amorphous InGaZnO4 of low density (5.24 g/cm³), O atom (bonded to 2 Ga and 1 Zn at 1.81 to 2.01 Å), defect-free, quenched sample 8 by r2SCAN with semicore states (remark: such values missed their lab check; a learned potential made the glass) → quadrupole coupling C_Q of ¹⁷O 4.91 MHz